Relaxed structures from a DFT study of these cases:
- H2 adsorbed on amorphous MoO3 with 4.1 OH per nm² (a model of molybdenum's native oxide), carrying the product of O-H* + MoF6 → O-MoF5* + HF
- the reaction MoF5* + H2 → MoHF4* + HF on amorphous MoO3 with 4.1 OH per nm² (a model of molybdenum's native oxide), carrying the product of O-H* + MoF6 → O-MoF5* + HF

They can include metastable forms and reference structures, such as a clean host or a free molecule. Learned potentials proposed many of the starting structures, and made any amorphous part.

A slab (F5H7Mo25O75), relaxed in r2SCAN+rVV10 with the first 43 atoms held:
112
Lattice="13 0 0 -6.5 11.2583 0 0 0 30" pbc="T T F"
O -2.151 4.494 6
O -0.95 9.185 7.229
O 8.567 1.091 7.396
Mo -2.117 4.834 7.626
O -1.539 6.527 7.747
O 6.435 5.624 7.984
O 9.152 5.327 8.115
O -0.499 4.087 8.322
O 10.257 3.019 8.43
O 5.813 8.746 8.506
O 2.169 2.164 8.592
O 3.189 4.625 8.637
Mo -1.074 8.255 8.609
O 0.763 7.199 8.722
Mo 8.963 1.84 8.828
O 2.924 8.847 8.979
O 7.749 3.328 9.081
Mo 7.602 5.463 9.164
O -2.623 8.65 9.317
O 4.824 2.537 9.488
Mo 2.947 3.269 9.6
O 0.022 9.267 9.84
O 9.829 0.616 9.915
O -0.38 1.605 9.937
O 7.693 7.056 9.885
Mo 1.635 8.255 9.87
Mo -0.291 3.282 9.985
O -5.095 9.765 10.029
O 7.378 1.193 10.089
Mo 6.277 8.704 10.109
O -2.503 11.09 10.23
Mo 6.331 2.698 10.397
O 1.331 3.843 10.587
O 6.424 4.612 10.554
O -1.199 6.78 10.633
O 5.244 7.024 10.683
O 5.21 9.742 10.908
Mo -3.538 9.984 10.949
O 9.081 5.018 10.977
O -1.529 3.874 11.064
O 2.178 7.141 11.236
O 3.85 4.557 11.278
O 2.118 9.838 11.312
O 3.063 2.052 11.446
Mo 9.047 0.241 11.625
O 9.128 2.442 11.703
Mo 4.907 5.757 11.89
O -2.712 8.588 11.98
O 5.99 2.442 12.059
Mo 9.69 4.047 12.269
Mo -1.515 7.217 12.263
O -4.081 10.912 12.342
O 7.056 8.405 12.446
O 10.337 0.167 12.68
O 0.129 7.721 12.791
O 7.576 0.53 12.858
O -2.119 5.701 12.926
O 0.915 2.155 12.989
Mo 2.846 1.698 13.14
O 6.113 5.042 13.057
O 3.933 6.651 13.094
Mo 1.956 7.053 13.239
O 11.163 3.067 13.504
O 4.606 0.702 13.565
O 8.635 4.349 13.626
O 3.442 3.093 13.858
O 1.475 5.58 13.912
Mo 6.317 1.169 13.988
Mo -0.439 2.271 14.196
Mo 7.051 8.373 14.178
O -1.974 7.916 14.462
O 2.196 8.189 14.46
O 12.085 0.611 14.744
O 6.578 2.848 14.65
O 7.213 6.648 14.656
O 2.186 0.789 14.845
O -4.526 9.143 14.798
H -2.235 10.633 14.812
Mo 6.745 4.754 14.876
O 5.61 9.207 14.867
O 6.598 0.232 15.345
O 0.052 3.181 15.537
O 3.341 10.576 15.574
O 5.314 4.987 15.688
O -2.423 10.341 15.725
H -0.883 4.691 15.92
O -1.639 5.292 16.085
Mo -2.44 8.349 16.064
Mo 4.913 10.679 16.108
O 7.963 4.679 16.25
Mo -4.285 11.118 16.412
O 10.062 2.904 16.595
O -3.597 6.857 16.572
H 8.464 7.069 16.728
O -5.984 10.747 16.682
Mo 9.809 4.591 16.849
F 6.835 7.67 17.037
O -1.077 8.126 16.989
H 10.643 1.586 17.179
O 11.257 0.787 17.294
O -3.704 9.407 17.403
O 4.91 9.264 17.521
O 2.62 1.004 17.56
F 4.491 6.699 17.911
H -4.333 9.051 18.048
O 9.842 4.791 18.51
Mo 5.645 7.976 18.518
F 7.006 9.095 19.141
F 6.625 6.594 19.276
F 4.699 8.281 20.04
H 11.516 2.404 22.535
H -1.051 1.866 22.805

A slab (F5H7Mo25O75), relaxed in r2SCAN+rVV10 with the first 43 atoms held:
112
Lattice="13 0 0 -6.5 11.2583 0 0 0 30" pbc="T T F"
O -2.151 4.494 6
O -0.95 9.185 7.229
O 8.567 1.091 7.396
Mo -2.117 4.834 7.626
O -1.539 6.527 7.747
O 6.435 5.624 7.984
O 9.152 5.327 8.115
O -0.499 4.087 8.322
O 10.257 3.019 8.43
O 5.813 8.746 8.506
O 2.169 2.164 8.592
O 3.189 4.625 8.637
Mo -1.074 8.255 8.609
O 0.763 7.199 8.722
Mo 8.963 1.84 8.828
O 2.924 8.847 8.979
O 7.749 3.328 9.081
Mo 7.602 5.463 9.164
O -2.623 8.65 9.317
O 4.824 2.537 9.488
Mo 2.947 3.269 9.6
O 0.022 9.267 9.84
O 9.829 0.616 9.915
O -0.38 1.605 9.937
O 7.693 7.056 9.885
Mo 1.635 8.255 9.87
Mo -0.291 3.282 9.985
O -5.095 9.765 10.029
O 7.378 1.193 10.089
Mo 6.277 8.704 10.109
O -2.503 11.09 10.23
Mo 6.331 2.698 10.397
O 1.331 3.843 10.587
O 6.424 4.612 10.554
O -1.199 6.78 10.633
O 5.244 7.024 10.683
O 5.21 9.742 10.908
Mo -3.538 9.984 10.949
O 9.081 5.018 10.977
O -1.529 3.874 11.064
O 2.178 7.141 11.236
O 3.85 4.557 11.278
O 2.118 9.838 11.312
O 3.062 2.052 11.448
Mo 9.046 0.241 11.624
O 9.129 2.442 11.703
Mo 4.907 5.756 11.889
O -2.708 8.59 11.981
O 5.989 2.442 12.059
Mo 9.689 4.048 12.27
Mo -1.515 7.216 12.262
O -4.081 10.912 12.342
O 7.062 8.405 12.442
O 10.337 0.167 12.679
O 0.13 7.711 12.796
O 7.574 0.53 12.858
O -2.125 5.702 12.926
O 0.913 2.152 12.99
Mo 2.842 1.697 13.141
O 6.11 5.038 13.058
O 3.931 6.647 13.094
Mo 1.949 7.019 13.238
O 11.164 3.074 13.506
O 4.604 0.701 13.566
O 8.633 4.347 13.626
O 3.439 3.091 13.862
O 1.467 5.52 13.851
Mo 6.315 1.168 13.989
Mo -0.44 2.275 14.199
Mo 7.053 8.372 14.175
O -1.973 7.918 14.466
O 2.172 8.109 14.503
O 12.076 0.617 14.748
O 6.575 2.846 14.653
O 7.209 6.646 14.652
O 2.182 0.785 14.845
O -4.524 9.139 14.799
H -2.237 10.635 14.817
Mo 6.741 4.752 14.877
O 5.613 9.209 14.859
O 6.597 0.23 15.345
O 0.056 3.183 15.539
O 3.337 10.556 15.555
O 5.31 4.987 15.689
O -2.427 10.343 15.73
H -0.87 4.722 15.932
O -1.644 5.304 16.072
Mo -2.445 8.35 16.065
Mo 4.904 10.676 16.102
O 7.96 4.68 16.25
Mo -4.292 11.117 16.413
O 10.066 2.909 16.582
O -3.604 6.857 16.569
H 1.521 5.723 16.717
H 8.457 7.068 16.725
O -5.992 10.747 16.68
Mo 9.81 4.596 16.841
H 1.087 6.291 16.921
F 6.829 7.668 17.028
O -1.085 8.127 16.997
H 10.63 1.589 17.168
O 11.23 0.78 17.288
O -3.713 9.406 17.405
O 4.905 9.26 17.513
O 2.613 1.005 17.56
F 4.478 6.695 17.895
H -4.343 9.05 18.048
O 9.85 4.789 18.502
Mo 5.635 7.967 18.508
F 6.998 9.081 19.138
F 6.611 6.579 19.259
F 4.689 8.269 20.03

A slab (F5H5Mo25O75), relaxed in r2SCAN+rVV10 with the first 43 atoms held:
110
Lattice="13 0 0 -6.5 11.2583 0 0 0 30" pbc="T T F"
O -2.151 4.494 6
O -0.95 9.185 7.229
O 8.567 1.091 7.396
Mo -2.117 4.834 7.626
O -1.539 6.527 7.747
O 6.435 5.624 7.984
O 9.152 5.327 8.115
O -0.499 4.087 8.322
O 10.257 3.019 8.43
O 5.813 8.746 8.506
O 2.169 2.164 8.592
O 3.189 4.625 8.637
Mo -1.074 8.255 8.609
O 0.763 7.199 8.722
Mo 8.963 1.84 8.828
O 2.924 8.847 8.979
O 7.749 3.328 9.081
Mo 7.602 5.463 9.164
O -2.623 8.65 9.317
O 4.824 2.537 9.488
Mo 2.947 3.269 9.6
O 0.022 9.267 9.84
O 9.829 0.616 9.915
O -0.38 1.605 9.937
O 7.693 7.056 9.885
Mo 1.635 8.255 9.87
Mo -0.291 3.282 9.985
O -5.095 9.765 10.029
O 7.378 1.193 10.089
Mo 6.277 8.704 10.109
O -2.503 11.09 10.23
Mo 6.331 2.698 10.397
O 1.331 3.843 10.587
O 6.424 4.612 10.554
O -1.199 6.78 10.633
O 5.244 7.024 10.683
O 5.21 9.742 10.908
Mo -3.538 9.984 10.949
O 9.081 5.018 10.977
O -1.529 3.874 11.064
O 2.178 7.141 11.236
O 3.85 4.557 11.278
O 2.118 9.838 11.312
O 3.063 2.052 11.446
Mo 9.045 0.241 11.624
O 9.128 2.443 11.702
Mo 4.906 5.757 11.89
O -2.712 8.588 11.98
O 5.99 2.442 12.059
Mo 9.69 4.047 12.269
Mo -1.515 7.217 12.263
O -4.081 10.912 12.342
O 7.057 8.406 12.445
O 10.336 0.168 12.68
O 0.129 7.721 12.791
O 7.575 0.531 12.858
O -2.12 5.701 12.926
O 0.915 2.155 12.988
Mo 2.846 1.698 13.14
O 6.113 5.041 13.058
O 3.933 6.651 13.094
Mo 1.956 7.053 13.239
O 11.163 3.067 13.504
O 4.605 0.703 13.565
O 8.635 4.348 13.626
O 3.441 3.094 13.858
O 1.475 5.579 13.911
Mo 6.316 1.169 13.989
Mo -0.439 2.271 14.195
Mo 7.051 8.373 14.178
O -1.974 7.916 14.462
O 2.195 8.188 14.461
O 12.085 0.611 14.744
O 6.578 2.848 14.652
O 7.216 6.648 14.654
O 2.185 0.789 14.845
O -4.526 9.144 14.797
H -2.235 10.633 14.812
Mo 6.747 4.754 14.876
O 5.61 9.206 14.867
O 6.597 0.231 15.345
O 0.053 3.18 15.536
O 3.34 10.576 15.573
O 5.316 4.989 15.689
O -2.424 10.342 15.725
H -0.881 4.693 15.918
O -1.638 5.292 16.083
Mo -2.44 8.349 16.064
Mo 4.913 10.678 16.107
O 7.965 4.679 16.249
Mo -4.285 11.117 16.411
O 10.064 2.903 16.592
O -3.596 6.857 16.573
H 8.464 7.068 16.727
O -5.984 10.746 16.681
Mo 9.811 4.59 16.847
F 6.834 7.668 17.033
O -1.076 8.126 16.989
H 10.644 1.583 17.18
O 11.258 0.785 17.295
O -3.704 9.407 17.403
O 4.91 9.263 17.519
O 2.619 1.003 17.56
F 4.488 6.698 17.91
H -4.333 9.051 18.048
O 9.846 4.788 18.508
Mo 5.644 7.974 18.516
F 7.007 9.092 19.139
F 6.625 6.59 19.27
F 4.701 8.279 20.038

A slab (F4H6Mo25O75), relaxed in r2SCAN+rVV10 with the first 43 atoms held:
110
Lattice="13 0 0 -6.5 11.2583 0 0 0 30" pbc="T T F"
O -2.15 4.494 6
O -0.95 9.185 7.229
O 8.567 1.091 7.396
Mo -2.117 4.834 7.626
O -1.539 6.527 7.747
O 6.435 5.624 7.984
O 9.152 5.327 8.115
O -0.499 4.086 8.322
O 10.257 3.019 8.43
O 5.812 8.746 8.506
O 2.169 2.164 8.592
O 3.189 4.625 8.637
Mo -1.074 8.255 8.609
O 0.763 7.199 8.722
Mo 8.962 1.84 8.828
O 2.924 8.847 8.979
O 7.749 3.328 9.081
Mo 7.602 5.463 9.164
O -2.623 8.65 9.317
O 4.824 2.537 9.488
Mo 2.947 3.269 9.6
O 0.022 9.267 9.84
O 9.829 0.616 9.915
O -0.38 1.605 9.937
O 7.693 7.056 9.885
Mo 1.635 8.255 9.87
Mo -0.29 3.282 9.985
O -5.095 9.765 10.029
O 7.378 1.193 10.089
Mo 6.277 8.704 10.109
O -2.503 11.09 10.23
Mo 6.331 2.698 10.397
O 1.331 3.843 10.587
O 6.424 4.612 10.554
O -1.199 6.78 10.633
O 5.244 7.024 10.683
O 5.21 9.742 10.908
Mo -3.538 9.984 10.949
O 9.081 5.018 10.977
O -1.529 3.874 11.064
O 2.178 7.141 11.236
O 3.85 4.557 11.278
O 2.118 9.838 11.312
O 3.061 2.055 11.457
Mo 9.044 0.243 11.624
O 9.126 2.442 11.705
Mo 4.907 5.756 11.89
O -2.711 8.588 11.97
O 5.988 2.441 12.058
Mo 9.685 4.049 12.271
Mo -1.516 7.215 12.263
O -4.085 10.911 12.343
O 7.081 8.366 12.429
O 10.342 0.173 12.671
O 0.131 7.718 12.79
O 7.575 0.531 12.862
O -2.117 5.697 12.923
O 0.91 2.174 12.979
Mo 2.833 1.687 13.146
O 6.103 5.035 13.065
O 3.933 6.653 13.091
Mo 1.955 7.053 13.238
O 11.158 3.07 13.511
O 4.598 0.701 13.559
O 8.629 4.355 13.624
O 3.43 3.071 13.886
O 1.478 5.577 13.908
Mo 6.31 1.169 13.988
Mo -0.432 2.291 14.196
Mo 7.034 8.368 14.16
O -1.987 7.914 14.429
O 2.199 8.185 14.462
O 12.118 0.621 14.739
O 6.57 2.846 14.653
O 7.174 6.65 14.674
O 2.127 0.764 14.845
O -4.551 9.142 14.79
O 5.572 9.237 14.755
H -2.272 10.627 14.757
Mo 6.73 4.754 14.886
O 6.586 0.23 15.344
O 3.275 10.656 15.405
O 0.058 3.208 15.532
O 5.303 4.976 15.708
O -2.447 10.339 15.674
H -0.89 4.711 15.915
Mo -2.426 8.353 16.041
Mo 4.825 10.661 15.997
O -1.645 5.311 16.084
O 7.961 4.677 16.245
Mo -4.328 11.074 16.402
O 10.074 2.92 16.614
O -3.603 6.876 16.56
H 8.468 7.12 16.747
O -6.015 10.645 16.738
Mo 9.805 4.606 16.85
O -1.048 8.132 16.946
F 6.831 7.812 17.025
H 10.618 1.54 17.163
O 11.194 0.715 17.25
O 4.75 9.18 17.307
O -3.642 9.408 17.382
O 2.574 0.961 17.55
H -4.167 9.044 18.119
O 9.827 4.823 18.51
Mo 5.887 8.583 18.55
F 5.921 6.803 19.032
F 7.635 8.719 19.257
H 4.497 8.267 19.419
F 5.676 10.109 19.552
